Calculations on the (20-1) surface of V5C2 (C2/m) with r2SCAN meta-GGA yield a surface energy of 3.0 J/m2.
Calculations on the (211) surface of zinc-blende CdSe (F-43m) with r2SCAN meta-GGA yield a surface energy of 0.5 J/m2.
Calculations on AuNiRb2O4(011) surface (Amm2) with r2SCAN meta-GGA yield a surface energy of 0.2 J/m2.
Calculations on Sb5Se5S2(101) surface (C2/m) with r²SCAN+rVV10 yield a surface energy of 0.3 J/m2.
Calculations on Sn3SrSe4(001) surface (Pm) with r2SCAN meta-GGA (remark: may be polar) yield a surface energy of 0.2 J/m2.
Calculations on the (010) surface of AgCd2InSe4 (Cm) with r²SCAN+rVV10 yield a surface energy of 0.4 J/m2.
With r2SCAN meta-GGA, we obtain for Sn2Pd2Nd(102) surface (P4/nmm) a surface energy of 1.1 J/m2.
With r2SCAN meta-GGA, we obtain for Bi4GeSe7(10-13) surface (P-3m1) a surface energy of 0.3 J/m2.
With r2SCAN meta-GGA, we obtain for Nb2Sr4O9(10-10) surface (P63/m) a surface energy of 1.0 J/m2.
With r²SCAN+rVV10, we obtain for MnZrSi(101) surface (Pnma) a surface energy of 2.4 J/m2.
Calculations on the (101) surface of Li2Ca2Ta3O10 (I4/mmm) with r2SCAN meta-GGA (remark: perhaps lowered by a distortion) yield a surface energy of 1.0 J/m2.
Calculations on AlGa2N3(110) surface (Cmc21) with r²SCAN+rVV10 yield a surface energy of 2.3 J/m2.
With r²SCAN+rVV10, we obtain for tin(II) tetrachloroaluminate(31-1) surface (C2/c) a surface energy of 0.2 J/m2.
With r²SCAN+rVV10, we obtain for Co7Nb6 mu phase(0001) surface a surface energy of 2.9 J/m2.
Calculations on the (111) surface of AgZnGaS3 (Cm) with r²SCAN+rVV10 yield a surface energy of 0.7 J/m2.
Calculations on InCu4Lu(20-23) surface (P63mc) with r2SCAN meta-GGA yield a surface energy of 1.6 J/m2.
With r²SCAN+rVV10, we obtain for W3Ba2O10(11-1) surface (C2/m) a surface energy of 1.0 J/m2.
With r2SCAN meta-GGA, we obtain for Zn4Ni(110) surface (I4/m) (non-spin-polarized) a surface energy of 1.3 J/m2.
Calculations on Mo3Ti(103) surface (Immm) with r2SCAN meta-GGA yield a surface energy of 3.1 J/m2.
Calculations on Zn2CdS3(100) surface (Imm2) with r2SCAN meta-GGA yield a surface energy of 0.5 J/m2.
With r2SCAN meta-GGA, we obtain for the (11-1) surface of K2RuCl6 (C2/m) a surface energy of 0.1 J/m2.
With r2SCAN meta-GGA, we obtain for Fe2TbGe2(103) surface (I4/mmm) a surface energy of 1.3 J/m2.
With r²SCAN+rVV10, we obtain for Ba3Pb2B3O9Cl(011) surface (C2221) (remark: perhaps lowered by a distortion) a surface energy of 0.8 J/m2.
Calculations on CdCa2P2(001) surface (Cmc21) with r2SCAN meta-GGA (remark: may be polar) yield a surface energy of 0.8 J/m2.